Relaxed structures from a DFT study of these cases:
- cleavage on the (100) plane of AlP (F-43m)
- the (100) surface of AlP (F-43m)

They can include metastable forms, forms that only their symmetry keeps from distorting, and reference structures, such as a clean host or a free molecule. Many lattices were held, and may come from another functional. Learned potentials proposed many of the starting structures, and made any amorphous part.

A slab (7 Al and 7 P atoms), relaxed in r2SCAN with the first 4 atoms held:
14
Lattice="3.8707 0 0 0 3.8707 0 0 0 30.3" pbc="T T F"
Al 1.935 1.935 13.093
P 0 1.935 14.461
Al 0 0 15.83
P 1.935 0 17.198
P 1.935 0 6.316
Al 1.935 1.935 7.62
P 0 1.935 9.015
Al 0 0 10.354
P 1.935 0 11.739
Al 1.935 1.935 18.555
P 0 1.935 19.935
Al 0 0 21.287
P 1.935 0 22.675
Al 1.935 1.935 24.083

A slab (7 Al and 7 P atoms), relaxed in r2SCAN with the first 4 atoms held:
14
Lattice="3.8707 0 0 0 3.8707 0 0 0 30.3" pbc="T T F"
Al 1.935 1.935 13.093
P 0 1.935 14.461
Al 0 0 15.83
P 1.935 0 17.198
P 0.634 1.045 7.012
Al 1.829 2.943 7.676
P 3.641 1.982 8.927
Al 0.019 0.065 10.358
P 1.949 3.87 11.705
Al 1.935 1.935 18.579
P 0 1.935 19.933
Al 0 3.87 21.308
P 1.935 0 22.672
Al 1.932 1.935 24.118

A slab (7 Al and 7 P atoms, net moment 1.5 μB), relaxed in r2SCAN with the first 4 atoms held:
14
Lattice="3.8707 0 0 0 3.8707 0 0 0 30.3" pbc="T T F"
Al 1.935 1.935 13.093
P 0 1.935 14.461
Al 0 0 15.83
P 1.935 0 17.198
P 2.283 0 6.325
Al 1.93 1.935 7.605
P 0.008 1.935 9.007
Al 0.001 0 10.355
P 1.937 0 11.739
Al 1.937 1.935 18.553
P 0.001 1.935 19.937
Al 0.003 0 21.29
P 1.938 0 22.679
Al 1.929 1.935 24.065

A slab (14 Al and 14 P atoms, net moment 2.9 μB), relaxed in r2SCAN with the first 8 atoms held:
28
Lattice="3.8707 -3.8707 0 3.8707 3.8707 0 0 0 30.3" pbc="T T F"
Al 1.935 -1.936 13.093
Al 1.935 1.935 13.093
P 3.871 -1.936 14.461
P 3.871 1.935 14.461
Al 0 0 15.83
Al 3.871 0 15.83
P 1.935 0 17.198
P 5.806 0 17.198
P 2.283 0 6.325
P 6.153 0 6.325
Al 5.801 -1.936 7.605
Al 5.801 1.935 7.605
P 3.879 -1.936 9.007
P 3.879 1.935 9.007
Al 0.001 0 10.355
Al 3.872 0 10.355
P 1.937 0 11.739
P 5.808 0 11.739
Al 1.937 -1.936 18.553
Al 1.937 1.935 18.553
P 3.872 -1.936 19.937
P 3.872 1.935 19.937
Al 0.003 0 21.29
Al 3.873 0 21.29
P 1.938 0 22.679
P 5.809 0 22.679
Al 5.8 -1.936 24.065
Al 5.8 1.935 24.065

A slab (14 Al and 14 P atoms, net moment 2.9 μB), relaxed in r2SCAN with the first 8 atoms held:
28
Lattice="0 3.8707 0 -7.7415 0 0 0 0 30.3" pbc="T T F"
Al -5.806 1.935 13.093
Al -1.935 1.935 13.093
P -3.871 1.935 14.461
P 0 1.935 14.461
Al -3.871 0 15.83
Al 0 0 15.83
P -5.806 0 17.198
P -1.935 0 17.198
P -5.459 0 6.325
P -1.588 0 6.325
Al -5.811 1.935 7.605
Al -1.941 1.935 7.605
P -7.733 1.935 9.007
P -3.862 1.935 9.007
Al -7.74 0 10.355
Al -3.869 0 10.355
P -5.804 0 11.739
P -1.933 0 11.739
Al -5.805 1.935 18.553
Al -1.934 1.935 18.553
P -7.74 1.935 19.937
P -3.869 1.935 19.937
Al -7.739 0 21.29
Al -3.868 0 21.29
P -5.803 0 22.679
P -1.932 0 22.679
Al -5.813 1.935 24.065
Al -1.942 1.935 24.065

A slab (14 Al and 14 P atoms), relaxed in r2SCAN with the first 6 atoms held:
28
Lattice="0 3.8707 0 -7.7415 0 0 0 0 31.7" pbc="T T F"
Al -3.871 0 14.461
Al 0 0 14.461
P -5.807 0 15.83
P -1.936 0 15.83
Al -5.807 1.935 17.198
Al -1.936 1.935 17.198
P -3.659 1.935 7.541
P -0.213 1.935 7.541
Al -5.807 1.935 8.074
Al -3.691 0 8.917
Al -0.181 0 8.917
P -5.807 0 10.226
P -1.936 0 10.465
Al -5.807 1.935 11.681
Al -1.936 1.935 11.768
P -7.72 1.935 13.092
P -3.893 1.935 13.092
P -7.711 1.935 18.567
P -3.902 1.935 18.567
Al -7.637 0 19.938
Al -3.976 0 19.938
P -1.936 0 21.092
P -5.807 0 21.481
Al -1.936 1.935 22.378
Al -5.807 1.935 22.934
P -3.57 1.935 24.089
P -0.302 1.935 24.089
Al -1.936 0 24.315

A slab (14 Al and 14 P atoms), relaxed in r2SCAN with the first 8 atoms held:
28
Lattice="0 3.8707 0 -7.7415 0 0 0 0 30.3" pbc="T T F"
Al -5.808 1.935 13.093
Al -1.937 1.935 13.093
P -3.872 1.935 14.461
P -0.002 1.935 14.461
Al -3.872 0 15.83
Al -0.002 0 15.83
P -5.808 0 17.198
P -1.937 0 17.198
P -6.662 0 6.433
P -1.083 0 6.433
Al -6.031 1.935 7.642
Al -1.713 1.935 7.642
P -3.872 1.935 8.76
P -0.002 1.935 9.256
Al -3.872 0 10.202
Al -0.002 0 10.52
P -5.733 0 11.74
P -2.012 0 11.74
Al -5.831 1.935 18.549
Al -1.914 1.935 18.549
P -3.872 1.935 19.919
P -0.002 1.935 19.954
Al -3.872 0 21.253
Al -0.002 0 21.355
P -5.721 0 22.721
P -2.024 0 22.721
Al -6.513 1.935 23.689
Al -1.232 1.935 23.689

A slab (14 Al and 14 P atoms, net moment 1.6 μB), relaxed in r2SCAN with the first 8 atoms held:
28
Lattice="0 3.8707 0 -7.7415 0 0 0 0 30.3" pbc="T T F"
Al -5.808 1.935 13.093
Al -1.937 1.935 13.093
P -3.872 1.935 14.461
P -0.002 1.935 14.461
Al -3.872 0 15.83
Al -0.002 0 15.83
P -5.808 0 17.198
P -1.937 0 17.198
P -6.663 0 6.408
P -1.081 0 6.408
Al -6.039 1.935 7.632
Al -1.705 1.935 7.632
P -3.872 1.935 8.749
P -0.002 1.935 9.255
Al -3.872 0 10.198
Al -0.002 0 10.523
P -5.732 0 11.739
P -2.013 0 11.739
Al -5.827 1.935 18.55
Al -1.918 1.935 18.55
P -3.872 1.935 19.916
P -0.002 1.935 19.954
Al -3.872 0 21.251
Al -0.002 0 21.338
P -5.731 0 22.698
P -2.014 0 22.698
Al -6.507 1.935 23.7
Al -1.237 1.935 23.7

A slab (14 Al and 14 P atoms), relaxed in r2SCAN with the first 6 atoms held:
28
Lattice="3.8707 -3.8707 0 3.8707 3.8707 0 0 0 31.7" pbc="T T F"
Al 3.87 -3.87 14.461
Al 3.87 0.001 14.461
P 1.935 0.001 15.829
P 5.805 0.001 15.829
Al 1.935 -1.935 17.198
Al 5.805 -1.935 17.198
Al 5.81 -1.927 7.507
P 4.125 1.938 7.549
P 3.625 -1.933 7.551
Al 0.004 0 8.968
Al 3.871 0.002 8.969
P 1.937 0.012 10.357
P 5.809 -0.01 10.355
Al 5.805 -1.934 11.734
Al 5.804 1.936 11.713
P 3.863 -1.935 13.092
P 3.874 1.936 13.093
P 3.87 -1.94 18.566
P 3.87 1.94 18.566
Al 3.869 0.001 19.924
Al 7.739 -0.001 19.944
P 1.945 -0.003 21.3
P 5.793 -0.004 21.303
Al 1.934 1.93 22.69
Al 5.805 1.935 22.689
P 3.869 -2.188 24.108
Al 3.877 -0.003 24.139
P 3.869 2.183 24.106
